Computed values

GW (G0W0 from PBE) run on wurtzite ZnS (P63mc), -1% biaxial strain in the (0001) plane finished: theoretical minimum direct band gap = 3.238 eV [expt.: unstrained ZnS (2H, P63mc): band gap = 3.91 eV (2 K, gap at Gamma)]